We ran DFT (PBEsol) on the step running along the [011] direction on the (100) facet of titanium(III) nitride (Fm-3m) (1 ML step without reconstruction, from vicinal (7 -1 1) (w_terrace = 10.4 Å), most stable step-edge termination at mid-range μ in PBEsol, CN_min = 3 (N), ΔN_N = +0.5 per period referenced to bulk and terraces, site average over 5-coordinate Ti, neighbour cutoff 2.53 Å) and found that its atomic shift from the bulk-truncated position perpendicular to the vicinal plane (positive toward the vacuum) is -0.13 Å, its mean signed deviation of bond lengths from their bulk values is -2.6 % and its centroid of the occupied d-projected DOS with respect to E_F is -3.66 eV. We ran HISS on interstitial H near the SiO2/Si0.75Ge0.25(110) interface, with Si0.75Ge0.25 strained to match Si (d = 5.2 Å from interface 2 into a-SiO2, bonding: 1 O (q = +1), 1 Si (q = -1)) (remark: one site in one model; a metastable level in HSE06; its depth differs with its charge; the same calculation in HSE06 missed its lab check) and found that its E_t − E_v (0/-1), Si0.75Ge0.25 is 0.68 eV. When a vacancy on the Mg sublattice (VMg) in magnesium monoxide (charge state -1, S = 1/2, approximately C_4v symmetry) is calculated with DD-PBE0 on HSE06 geometries (remark: HSE06, which gave the structure, may spread the hole too far), the net spin magnetization summed over all Mg sites is -0.01 electrons and the net spin magnetization summed over all O sites is 1.01 electrons. When anatase TiO2 with 1 In for Ti and 1 Cl for O in 8 formula units (lowest arrangement found, stress-free, space group Cm, the ideal anatase cell's axes a ≤ b) is calculated with DFT (PBEsol) (remark: the same calculation in r2SCAN+rVV10 missed its lab check; functionals give different forms of the anatase cell; functionals disagree on how polar it is; its symmetry isn't settled), the a-axis soft-mode frequency is 18 cm-1, the soft phonon frequency for polarization along b is 283 cm-1, the soft-mode frequency along the c axis is 399 cm-1, the soft-mode fraction of the ionic dielectric constant along a is 0.21, the relative weight of the soft mode in the phonon part of the permittivity (E ∥ b) is 0.13 and the soft-mode dielectric strength normalised to the sum over all polar phonons (E ∥ c) is 0.36. When gaseous FeI3 is calculated with r²SCAN-D4//PBE0-D3(BJ), the energy of the broken-symmetry quartet relative to the sextet is 77.1 kJ/mol. We ran ωB97M-V//ωB97X-D3(BJ) on the gas-phase DEA reaction e⁻ + MnS → Mn + S⁻ (remark: not checked against measurements) and found that its thermochemical onset at 0 K is 0.59 eV. When the reactant complex of the gas-phase oxidative addition Rh(C2H4)Cp + HCl → RhH(C2H4)CpCl (spin multiplicity 1) is calculated with ωB97X-D3(BJ), the Cl-H internuclear distance for the bond broken in going from reactants to products is 1.29 Å, the Cl–H Mayer BO (bond cleaved in the reaction) is 0.94, the distance between the Rh and Cl atoms that become bonded in the reaction is 2.43 Å, the Rh-Cl Mayer bond order (bond formed by the reaction) is 0.39, the distance between the Rh and H atoms that become bonded in the reaction is 3.01 Å and the Rh-H Mayer bond order (bond formed by the reaction) is 0.00. When H3O⁺-promoted acid hydrolysis of the Si-F bond of the halogen-etched Si model cluster SiH(SiH3)2-F in water (with 3 extra explicit water molecules and 1 M etchant, via an associative route) is calculated with ωB97M-V/SMD//B3LYP-D4 (remark: this method missed its lab check; no saddle was found, so a constrained structure stands in for it; probably too high, as the hydronium must stay beside the bond), the electronic energy ΔE of the first TS (formation of the silicon-oxygen bond) with the isolated reactants as zero is 13.7 kJ/mol. When the reaction C2H4(g) → C2H4* (addition to dangling bonds; one C atom bonds to each site) at the two atoms of one dimer (bare Ge and bare Ge) on otherwise hydrogen-terminated Si(001) 2x1 surface (cell cross-section 2.36 nm² parallel to the surface) is calculated with transition-state theory on HSE06-D3(BJ)//r²SCAN+rVV10 (remark: r2SCAN+rVV10 missed its lab check on barriers), the log10(rate/s⁻¹) per free site from the gas at 1 Torr, 400 °C is 4.0, the log10(rate/s⁻¹) per free site from the gas at 1 Torr, 600 °C is 3.6, the log10(rate/s⁻¹) per free site from the gas at 1 Torr, 800 °C is 3.3, the log10(rate/s⁻¹) per free site from the gas at 1 Torr, 1000 °C is 3.2, the log10[k(400 °C)/s⁻¹], starting from the adsorbed state is 9.7 and the log10[k(600 °C)/s⁻¹], starting from the adsorbed state is 10.3. When the reaction O-[C5H15N2Si]* + Hf(NMe2)4 → O-Hf(NMe2)3* + [C5H15N2Si]NMe2 (Hf(NMe2)4 = tetrakis(dimethylamido)hafnium) at a full inhibitor layer of tris(dimethylamino)(methyl)silane (bound by SiMe(NMe2)3 + H* → SiC5H15N2* + C2H7N; 1.4 per nm²) on amorphous SiO2 with 4.1 OH per nm² (1.45 nm² cell) is calculated with ωB97M-V//r²SCAN+rVV10 (remark: not checked against measurements; one patch of a glass that a learned potential made; the separated products may be too high; the slab has a lower form), the energy of the separated products relative to the separated reactants is -0.20 eV. When removal of one neutral fluorine atom from gaseous WF5Cl⁻ to leave WF4Cl⁻ is calculated with ωB97M-V//ωB97X-D3(BJ) (remark: not checked against measurements), the ΔE_diss(0 K) is 5.42 eV. When a surface Mo atom (bonded to 10 Mo, and to O of the adsorbate; 0.1 Å above the adsorbate-free surface's top heavy atom) beside intact adsorbed SiMe3(OEt) on pristine Mo(110) (adsorbed at an areal density of 0.89/nm²) is calculated with RPBE ΔSCF on r²SCAN+rVV10 geometries (remark: its lab check passed, but had no case like this), the E_B(Mo 3d5/2) (E_F = 0, calibrated to one experimental line) is 227.83 eV and the Mo 3d5/2 binding energy shift relative to the substrate peak is -0.07 eV. We ran CCSD(T)//ωB97X-D3(BJ) on the SiClBr2⁻ + Cl dissociation channel of electron attachment to an isolated SiCl2Br2 molecule (remark: not checked against measurements) and found that its thermochemical onset at 0 K is 1.49 eV. When a regular Si-Si bond with added 2 H near the interface of SiO2 on Si(001) (0.2 Å into the amorphous SiO2 from interface 2) is calculated with TASK (remark: one site in one model; shallow levels aren't counted), the q for all E_F within the Si band gap is 0.00 e. When V_O–2H complex near the interface of a-Al2O3 on a-In3GaZn2O8 (0.4 Å deep in a-Al2O3, measured from interface 1) is calculated with r2SCAN meta-GGA (remark: one site in one model; a lower structure may be missing; the passivant doesn't stay bonded at the defect; not checked against measurements), the reaction energy of passivation with H2 as the atomic reservoir, E_F at midgap of amorphous In3GaZn2O8 (negative if exothermic) is -1.99 eV. When an isolated pair of neutral Hf and W atoms (lowest electronic state found, head-on collision, by centre-of-mass energy) is calculated with scalar-relativistic Hartree-Fock (remark: not checked against measurements; lacks spin-orbit coupling, which matters here), the turning-point distance for a collision energy of 3 eV is 1.979 Å, the turning-point distance for a collision energy of 10 eV is 1.695 Å, the turning-point distance for a collision energy of 30 eV is 1.457 Å and the turning-point distance for a collision energy of 100 eV is 1.197 Å.